First-principles data

[PBEsol] Ge2N2O(110) surface (Cmc21), 9.8 Å film: calculated electronic band gap = 1.98 eV
[PBEsol] CuPt-ordered In0.5Ga0.5As(11-20) surface, 10.4 Å film: calculated electronic band gap = 0.73 eV [lab value: bulk In0.5Ga0.5As (alloy, F-43m): band gap 0.81 eV]
[PBE] SnTaZrSe6, 2D slab: ΔEf = -0.80 eV/atom
[PBEsol] ordered Sn0.5Si0.5O2(010) surface (Cmmm), 12.9 Å film: E_vac − E_VBM = 7.32 eV
[r2SCAN+rVV10] YLaGeI2 (P2/m): bulk modulus B = 26 GPa
[PBE0@PBE] MgZnAl4O8 (I-4m2), In substituting for Al, 1 in 8: calculated largest eigenvalue gap in the neighborhood of the Fermi level = 6.071 eV, calculated HOMO-LUMO gap = 6.071 eV
[PET-OMat-S (machine-learned potential)] ordered Ge0.7Si0.3 (Imm2): Debye temperature ΘD from the average sound velocity = 387.9 K
[PBE0@PBE] wurtzite GaAs(10-10) surface (P63mc), 14.0 Å film: calculated electronic band gap = 2.01 eV [lab value: bulk GaAs (zincblende, F-43m): band gap 1.43 eV]
[PBE] SrNi2Ge2 (I4/mmm), (101) surface, 11.5 Å film (remark: doubtful: it includes the strain energy of another functional's geometry): surface energy σ = 0.97 J m⁻²
[PBE] LiC (Immm), neutral Li-on-C antisite, 32-atom cell, C-rich: E_f = 4.04 eV
[HSE06] ordered Hf0.5Ti0.5O2 (P2/c): calculated direct gap Eg,dir = 4.401 eV
[r2SCAN+rVV10] ordered Hf0.5Zr0.5C (R-3m), Ge_C, 1 in 32: substitution energy = 3.12 eV